DFT results

When Hf4CuSi3 (Pmm2) is calculated with r2SCAN, the G is 94 GPa and the E is 235 GPa.
When Al₂MoTi₃ (#164) is calculated with r2SCAN, the G is 76 GPa and the E is 194 GPa.
When Nb₅Rh (#65) is calculated with r2SCAN, the G is 61 GPa and the E is 165 GPa.
We ran r2SCAN on Hf₂Mn₃Nb (#38) and found that its G is 65 GPa and its E is 161 GPa.